[HSE06 on r²SCAN+rVV10 geometries] bilayer of BiTeBr (Br-Bi-Te from the bottom) on BiTeBr (Te-Bi-Br from the bottom) in AbC AbC stacking, sites lettered from the bottom, anions in capitals (remark: not checked against measurements): computed energy gap = 2.1 eV
[RPBE on r²SCAN geometries] Ni2Si (dinickel silicide) (Pnma), migration of the zinc interstitial, axes b < a < c (remark: not checked against measurements): migration energy along [010] = 0.75 eV, migration barrier in all three dimensions = 1.04 eV, transition-state solution energy of Zn, highest saddle, vs. elemental bulk Zn = 4.23 eV, energy of the true interstitial relative to the lowest-energy configuration, in which it occupies a host site = 0.58 eV, direct interstitial hopping barrier (no intermediate substitutional configuration) = 0.48 eV
[harmonic transition-state theory on optB88-vdW//rev-vdW-DF2] reaction Al(hfac)I2* → AlI2* + hfac* on Al/Cu-terminated θ-CuAl2(101), hfac: hexafluoroacetylacetonate (remark: the same calculation in rev-vdW-DF2 missed its lab check on barriers; the surface itself rearranges; DFT didn't follow the whole path): log10 of the reverse rate constant in s⁻¹ at 300 °C, per site at unit coverages = 10.3
[transition-state theory on RPBE with r²SCAN+rVV10's prefactor] one adsorbed Mn atom on an Al(100) substrate (remark: the same calculation in r2SCAN+rVV10 missed its lab check on barriers): adatom hop rate per path along the easy diffusion direction at 25 °C = 0.024 s⁻¹, adatom hop rate per path along the easy diffusion direction at 100 °C = 19 s⁻¹, adatom hop rate per path along the easy diffusion direction at 250 °C = 38000 s⁻¹, adatom hop rate per path along the easy diffusion direction at 400 °C = 2.5e+06 s⁻¹
[rev-vdW-DF2//r²SCAN+rVV10] H-terminated Ge(110) (one H per top Ge atom) with 0.7 HF per nm² adsorbed, 1.36 nm² cell (remark: a rebuilt layer, which a real surface needn't reach; r2SCAN+rVV10 missed its lab check on level shifts): shift of the vacuum level from the unmodified surface, relative to the potential deep in the slab = 0.42 eV
[HSE06 on r²SCAN geometries] amorphous indium gallium oxide with an atomic In:Ga ratio of 1:1, O atom (bonded to 1 In and 2 Ga; 2.62 Å from the defect) at an O vacancy (charge +2; the missing O was bonded to 1 In and 3 Ga; nearest metals Ga at 2.2 Å, Ga at 2.3 Å, Ga at 2.3 Å, In at 2.7 Å and Ga at 3.0 Å) (remark: such values missed their lab check; a learned potential made the glass): C_Q(¹⁷O) = 4.28 MHz
[ωB97M-V//ωB97X-D3(BJ)] gas-phase dissociative electron attachment e⁻ + Se(NH2)(NHtBu) → Se(NH2) + NHtBu⁻ (remark: not checked against measurements): thermochemical reaction threshold ΔE(0 K) = 1.42 eV
[LAK on r²SCAN geometries] amorphous In-Ga-Zn oxide (In:Ga:Zn = 5:1:3), O atom (bonded to 4 In; 2.60 Å from the defect) at interstitial H (charge -1; as H on metal; nearest metals Zn at 1.7 Å, In at 1.9 Å, Zn at 2.6 Å, In at 3.2 Å and In at 3.3 Å) (remark: such values missed their lab check; a learned potential made the glass; usually not the lowest form at this charge; includes a lasting rearrangement of the glass): C_Q(¹⁷O) = 2.36 MHz
[HSE06-D3(BJ)//r²SCAN+rVV10] CuCl(110), ligand transfer Cl* + Al(CH3)3 → CH3* + AlCl(CH3)2, which hands CH3 to a top Cu atom (originally bonded to 3 Cl), 1.60 nm² cell (remark: r2SCAN+rVV10 missed its lab check on barriers; a more strongly bound state lies off this path; no saddle was found; the product has a lower form; the whole slab distorted, so it may not be the real surface): highest overall barrier between any state and a later state, with the desorption step counted = 1.93 eV
[ωB97M-V/SMD//B3LYP-D4] aqueous cleavage of the Si-O bond of Si(CH2NH2)(OH)2-OSiH3 (a cluster model of a low-k film or a silane's monolayer) by HF2⁻, 3 further explicit waters, etchant at 1 mol/L, associative path (remark: this method missed its lab check): ΔE(TS2, Si–O cleavage) relative to separated reactants = -59.2 kJ/mol
[DD-RSH-CAM] Al8SbAs7 (F-43m), cobalt substitutional on aluminum (Co_Al), an ordered alloy, on the 16e site with 3 As + 1 Sb neighbours at a mean 2.49 Å (remark: a further charge may be stable; this method missed its lab check): highest stable charge state = 0.00 e, lowest stable defect charge state = -1 e
[DFT-r2SCAN] monoclinic hafnia, nitrogen–indium defect pair (N_O–In_Hf), in its lowest form at each charge (remark: the supercell may bias an open shell's anisotropy; not checked against measurements): minimum eigenvalue of the elastic dipole tensor P(q = +1), electron chemical potential at the VBM (positive for a defect that expands the host) = 3.1 eV, elastic dipole tensor, middle principal component, q = +1, EF at VBM, positive if the defect expands the lattice = 7.1 eV, maximum principal elastic dipole, charge +1, EF − E_VBM = 0 (positive for expansion) = 12.6 eV
[r²SCAN+rVV10] one adsorbed Mn atom on an Mg(0001) substrate (remark: this method missed its lab check on metal adatoms): E_ads (vs. isolated atom, negative = bound) = -1.472 eV
[HISS] oxygen interstitial near the heterointerface of an amorphous SiO2 film on amorphous InGaZnO4, 1.2 Å into the amorphous InGaZnO4 from interface 1, bonded to 1 In + 1 O at charge +2, bonded to 2 Ga + 1 In at charge -2 (remark: one site in one model; the defect moves or rebonds away from this site; the same calculation in HSE06 missed its lab check): effective U for charge state 0 = 1.32 eV
[r²SCAN+rVV10] hydroxylated (101) face of α-cristobalite SiO2 with 4.9 OH nm⁻² present as single silanols, band of the symmetric In-O stretch of OH bonded to In (mixed with the bend of OH bonded to In and Si; one mode per cell) at the reacting site before the step In-O-H* + HfCl4 → In-O-HfCl3* + HCl (earlier: InMe3 binds at O-H and loses Me as CH4, then H2O replaces the grafted group's Me with OH, releasing CH4 (twice)), 1.6 nm² cell: d_avg of the bonds involved in the stretching mode = 2.015 Å, Cartesian interatomic force constant along the bond = 14.6 eV/Å²
[r²SCAN+rVV10] Rh(111) clean surface, reaction WCl4* → WCl3* + Cl* (further dissociation; following WCl5 → WCl4* + Cl*; the grafted W is bonded to four Rh of the surface), 0.99 nm² cell (remark: not checked against measurements; r2SCAN+rVV10's magnetism here may be an artefact): best-site reaction energy to the product, among the sites sampled = -0.26 eV
[ωB97X-D3(BJ)] gas-phase reaction of ScBr3 with Al(N(CH3)2)3 giving Sc(N(CH3)2)Br2 and Al(N(CH3)2)2Br by ligand exchange: Sc-N distance (new bond, first product) = 1.93 Å, first-product Mayer bond order for the newly created Sc–N bond = 1.09, first product's Hirshfeld charge on scandium = 0.62 e, d(Al–Br) of the new bond in the second product = 2.26 Å, second-product Mayer bond order for the newly created Al–Br bond = 1.12, net charge on Al in the second product from Hirshfeld population analysis = 0.54 e
[HSE06 on r²SCAN+rVV10 geometries] polar orthorhombic (Pca21) ZrO2 with C on 3.12% of the anion sites and compensating vacancies on 3.12% of the O sites, stress-free, Zr32C2O60 cell, uniform polarization reversal with the polar and spacer layers swapping roles: computed energy gap (at the transition state) = 3.0 eV
[transition-state theory on r²SCAN+rVV10] a single Mn adatom on Cu(111) under 1.5% of biaxial tension (remark: not checked against measurements; only a scale, as the barrier is under 3 kT): adatom hop rate per path along the easy diffusion direction at 25 °C = 5e+11 s⁻¹, adatom hop rate per path along the easy diffusion direction at 100 °C = 6.3e+11 s⁻¹, adatom hop rate per path along the easy diffusion direction at 250 °C = 8.2e+11 s⁻¹, adatom hop rate per path along the easy diffusion direction at 400 °C = 9.5e+11 s⁻¹
[rev-vdW-DF2] a-InGaZnO4 (6.9 OH/nm²), band of the bend of OH bonded to Ga and In (the 4th highest in wavenumber of 5 such; one mode per cell) at the reacting site after the step O-SiH2(NEt2)* + H2O → O-SiH2(OH)* + HNEt2 (earlier: SiH2(NEt2)2 binds at O-H and loses NEt2 as HNEt2), 1.2 nm² cell (remark: such values missed their lab check in r2SCAN+rVV10; one small patch, and a learned potential made the glass; the product may have lower forms): ω_harm = 801 cm^-1
[rev-vdW-DF2//r²SCAN+rVV10] Si(100) 2×1 with both atoms of every dimer bearing one Cl, etch step (*O)2(*SiCl)SiCl + Cl(g) → (*O)(*SiCl)SiCl2 + *O• (Cl• breaking the Si-O back bond, from the Si side; O inserted in two of its back bonds), 1.18 nm² cell (remark: r2SCAN+rVV10 missed its lab check on barriers; a lower path may exist; any barrier to the etchant's arrival is left out; its electronic state is in doubt; other bonds change too; semilocal DFT tends to lower or remove radicals' barriers; the saddle covers only a later part of the step; the saddle covers only part of the step): activation barrier in the reverse direction = 1.04 eV
[harmonic transition-state theory on r²SCAN+rVV10//rev-vdW-DF2] the reaction cyclo[CH(SiH)CHCHCHCH]* → (Cp)* + SiH* on Si-terminated Mo5Si3(110) (remark: the same calculation in rev-vdW-DF2 missed its lab check on barriers): log10 of the forward rate constant in s⁻¹ at 200 °C = 2.7, log10 of the forward rate constant in s⁻¹ at 300 °C = 4.5, log10 of the forward rate constant in s⁻¹ at 400 °C = 5.8, log10 of the reverse rate constant in s⁻¹ at 300 °C, per site at unit coverages = 6.5
[r²SCAN+rVV10//rev-vdW-DF2] SiHI2(ads) on (Co,Si)-terminated CoSi(100) with CH2CHCH2(ads) already present at 3.4 nm⁻², 1.17 nm² cell (remark: the same calculation in rev-vdW-DF2 missed its lab check on clean surfaces; the layer rearranges into a higher form than its reference, and a lower one may exist; the slab's lower magnetic state isn't used): formation energy E_f with respect to gaseous HI, SiH4 and H2 = -2.97 eV, shift in adsorption energy vs. the clean surface (positive if weaker) = 1.16 eV
[DFT-HSE06] substitutional carbon (C_O) with additional hydrogen near the a-Al2O3/a-InGaZnO4 heterointerface, 1.2 Å into the amorphous InGaZnO4 from interface 1 (remark: one site in one model; includes a wider rearrangement of the stack; its depth differs with its charge; not checked against measurements): H binding energy at fixed charge state q = 0 (free-atom reference, positive = bound) = 1.65 eV